Simulation summary

Crystal  Symmetry  Method  Formation energy [eV per atom]
RhAl$_{31}$Sb$_{8}$As$_{24}$  #160  r²SCAN+rVV10  -0.5
Sc$_{3}$TaN$_{4}$  #194  r2SCAN  -2.0